orthorhombic Ti5Pt6Al (Cmmm) | DFT (r2SCAN) | avg. Bader vol. (Ti): 9.7 Å3 | avg. Bader vol. (Pt): 21.2 Å3 | avg. Bader vol. (Al): 7.0 Å3
hexagonal Ti3C2Sb (P6_3/mmc) | DFT (r2SCAN) | ε2^inter(3 eV): 14 | ε2^inter(5 eV): 11
monoclinic Cs2Ag2PaSe4 (C2/m) | r2SCAN+rVV10 | occupied Pa 5f band centre relative to the VBM: -0.92 eV | electron occupation of the 4p subshell per selenium atom: 4.8 | occupied Se 4p band centre relative to the VBM: -3.10 eV
monoclinic Gd4TiO4Se4 (C2/m) | DFT (r2SCAN) | total magnetic moment per atom: 0.00 μB per atom
hexagonal La8IrIn3 (P6_3mc) | DFT (r2SCAN) | stiffness matrix element C11: 68.5 GPa | stiffness matrix element C12: 41.4 GPa | stiffness matrix element C13: 26.6 GPa | stiffness matrix element C33: 48.4 GPa | stiffness matrix element C44: 24.5 GPa
monoclinic Y6GeAs3S2 (C2/m) | DFT (r2SCAN) | formation energy from the elements: -1.88 eV per atom
triclinic Li2USnCl8 (P-1) | r2SCAN+U | uranium site moment: 1.87 Bohr magnetons
monoclinic RbAcCuO3 (C2/m) | r2SCAN+U | average Bader charge of Rb: 0.82 e | average Bader charge of Cu: 0.96 e | average Bader charge of Ac: 2.21 e | average Bader charge of O: -1.33 e